Simulation summary

| compound | symmetry | system | theory | remark | result |
|---|---|---|---|---|---|
| orthorhombic InOCl | Pmmn, orthorhombic | at T = 300 K | r2SCAN+rVV10 | - | median group velocity of heat-carrying phonons along the direction of highest thermal conductivity 2.4 km s⁻¹; median heat-carrier lifetime in the most thermally conductive direction 16 ps |
| orthorhombic Ga₂SrSe₄ | Cccm, orthorhombic | at T = 300 K | r2SCAN+rVV10 | - | median free path ℓ of the phonons that carry heat 27 nm; median group velocity of heat-carrying phonons 1.9 km s⁻¹; κ-weighted median phonon relaxation time 14 ps |
| TeSe5 | C2 | - | r2SCAN with spin–orbit coupling | The undoped crystal's own electrons and holes change the coefficient by 10 μV/K or more up to 10¹⁸ per cm³ at 900 K, and the second set's often at heavier doping and lower temperature too. Those values hang on the gap, and on giving electrons and holes the same relaxation time. r2SCAN usually makes a gap too narrow. HSE06 gives these bands a gap of 1.28 eV | Seebeck coefficient at zero doping and 600 K with 1/τ(E) ∝ DOS(E) -660 μV/K; Seebeck coefficient at zero doping and 900 K with 1/τ(E) ∝ DOS(E) -404 μV/K |
| Ho6WO12 | R-3 | - | r2SCAN | without LO-TO splitting | highest phonon wavenumber at q = 0 (without LO–TO splitting) 801 cm-1 |
| triclinic InPSe₂S₂ | P1, triclinic | - | r2SCAN+rVV10 | without LO-TO splitting | highest phonon wavenumber at q = 0 (without LO–TO splitting) 529 cm-1 |
| monoclinic Al₂GaSb₃ | Cc, monoclinic | hole carriers | HSE06 with spin–orbit coupling | - | highest power factor normalised by the relaxation time at 300 K 5.0 ×10¹⁰ W/(m K² s); highest power factor normalised by the relaxation time at 600 K 16 ×10¹⁰ W/(m K² s); highest power factor normalised by the relaxation time at 900 K 32 ×10¹⁰ W/(m K² s) |
| cubic VTi₇N₈ | Fm-3m, cubic | - | r2SCAN | - | Ti root mean square displacement (1D RMSD) at 0 K 0.039 angstrom; V root mean square displacement (1D RMSD) at 0 K 0.039 angstrom; N root mean square displacement (1D RMSD) at 0 K 0.049 angstrom |
| rhombohedral NbCu₃Te₃Se | R3m, rhombohedral | hole carriers | r2SCAN with spin–orbit coupling | The undoped crystal's own electrons and holes change the coefficient by 10 μV/K or more up to 10¹⁸ per cm³ at 900 K, and the second set's often at heavier doping and lower temperature too. Those values hang on the gap, and on giving electrons and holes the same relaxation time. r2SCAN usually makes a gap too narrow. HSE06 gives these bands a gap of 1.40 eV | Seebeck coefficient at 600 K and a carrier concentration of 1e+18 cm⁻³ 498 μV/K; Seebeck coefficient at 600 K and a carrier concentration of 1e+19 cm⁻³ 305 μV/K; Seebeck coefficient at 600 K and a carrier concentration of 1e+20 cm⁻³ 152 μV/K; Seebeck coefficient at 600 K and a carrier concentration of 1e+21 cm⁻³ 89 μV/K |
| tetragonal Ga₂MgSiN₄ | I-42m, tetragonal | at T = 300 K | r2SCAN | - | frequency at 50% cumulative lattice thermal conductivity 104 cm-1; frequency at 90% cumulative lattice thermal conductivity 193 cm-1 |
| monoclinic TeSe₂ | C2, monoclinic | at T = 600 K | r2SCAN+rVV10 | - | κ_L 1.0 W m-1 K-1; phonon thermal conductivity of the isotopically pure crystal 1.0 W m-1 K-1; lattice thermal conductivity at a crystallite size of 100 nm 0.89 W m-1 K-1; lattice thermal diffusivity 0.72 mm²/s; C_V per unit volume 1.43 MJ/(m³ K); heat-capacity-weighted mean anharmonic linewidth relative to frequency (%) 5.1 |
| Li6UO6 | R-3m | - | r2SCAN | - | centre of the most intense infrared absorption band 482 cm-1; highest infrared intensity among the vibrational modes 3093 km/mol; IR intensity summed over all modes 7620 km/mol; highest infrared-active longitudinal optical mode frequency 737 cm-1 |
| orthorhombic Li₄CaB₂O₆ | Pnnm, orthorhombic | at T = 300 K | r2SCAN | - | median free path ℓ of the phonons that carry heat 29 nm; median group velocity of heat-carrying phonons 3.5 km s⁻¹; κ-weighted median phonon relaxation time 7.1 ps |